First-principles data

Q: What does r2SCAN meta-GGA give for Mg₃H₄O (space group P3m1, No. 156)?
A: The G-modulus is 20 GPa and the Young's modulus (Y) is 49 GPa.

Q: What does r2SCAN+rVV10 give for KBaCu₂Sb₂ (space group P2₁/c, No. 14)?
A: The G-modulus is 25 GPa and the Young's modulus (Y) is 63 GPa.

Q: What does r2SCAN meta-GGA give for LiPd₂H₄ (space group Cmcm, No. 63)?
A: The G-modulus is 17 GPa and the Young's modulus (Y) is 47 GPa.

Task: estimate the r2SCAN+U result for KFePtO₄ (space group Pmc2₁, No. 26).
Answer: G-modulus 77 GPa and Young's modulus (Y) 197 GPa

Q: What does r2SCAN+rVV10 give for SbB₃N₃ (space group P-3, No. 147)?
A: The G-modulus is 55 GPa and the Young's modulus (Y) is 137 GPa.

Q: What does r2SCAN+rVV10 give for LiBe2InTe4 (space group I-4)?
A: The G-modulus is 24 GPa and the Young's modulus (Y) is 60 GPa.

Q: What does r2SCAN meta-GGA give for Mg₂NiGa (space group P6₃/mmc, No. 194)?
A: The G-modulus is 48 GPa and the Young's modulus (Y) is 119 GPa.

Q: What does r2SCAN+rVV10 give for AgBiSnS3 (space group P3m1)?
A: The G-modulus is 15 GPa and the Young's modulus (Y) is 42 GPa.

Task: estimate the r2SCAN meta-GGA result for La₂AcTaNb₂O₁₂ (space group Cc, No. 9).
Answer: G-modulus 61 GPa and Young's modulus (Y) 159 GPa

Task: estimate the r2SCAN meta-GGA result for BeSiSe₃ (space group Cm, No. 8).
Answer: G-modulus 29 GPa and Young's modulus (Y) 71 GPa

Q: What does r2SCAN meta-GGA give for LiCu₂Mn₅Te₈ (space group P-4m2, No. 115)?
A: The G-modulus is 7 GPa and the Young's modulus (Y) is 21 GPa.

Q: What does r2SCAN+rVV10 give for Y₂HfS₅ (space group Pnma, No. 62)?
A: The G-modulus is 52 GPa and the Young's modulus (Y) is 131 GPa.

Task: estimate the r2SCAN meta-GGA result for V3AlH (space group P42/mnm).
Answer: G-modulus 69 GPa and Young's modulus (Y) 183 GPa

Q: What does r2SCAN meta-GGA give for LuRuSi3 (space group P2/m)?
A: The G-modulus is 67 GPa and the Young's modulus (Y) is 171 GPa.

Q: What does r2SCAN+rVV10 give for 3R-MoTe₂?
A: The G-modulus is 27 GPa and the Young's modulus (Y) is 66 GPa.

Q: What does r2SCAN meta-GGA give for Fe₄Ni₃Cu (space group I4/mmm, No. 139)?
A: The G-modulus is 83 GPa and the Young's modulus (Y) is 217 GPa.